| crystal | symmetry | system | theory | remark | result |
|---|---|---|---|---|---|
| Y-Pt compound Y5Pt2 | C2/c | (20-1)-oriented surface | DFT (r2SCAN) | - | electron work function 3.27 eV |
| zirconium aluminum oxide (Zr3AlO) | Cmcm | (130)-oriented surface | DFT (r2SCAN) | - | E_ads(F) from r2SCAN -2.913 eV |
| Nb-Pd-Sn compound Nb2PdSn | Fm-3m | - | r²SCAN+rVV10 | - | computed band gap 0.00 eV |
| ZnNi15Si8O32 | C2/m | - | r²SCAN+U | the magnetic order is undecided | total magnetic moment per atom 0.04 μ_B/atom |
| Hg3BeTe4 | P-43m | - | DFT (r2SCAN) | - | bulk modulus 44 GPa |
| lanthanum ruthenium germanide (LaRu4Ge6) | I-42m | - | DFT (r2SCAN) | - | G-modulus 79 GPa; E-modulus 203 GPa |
| Cd3Te2S | Cc | - | r²SCAN+rVV10 | - | total magnetic moment per atom 0.00 μ_B/atom |
| zinc-blende BP | F-43m | C on P's site | a hydrogen-like model (on r²SCAN's band mass) | a hydrogen-like estimate | energy of the defect's acceptor level (E_VBM = 0) 0.10 eV; energy separation between the deepest defect level and the nearest band edge 0.10 eV |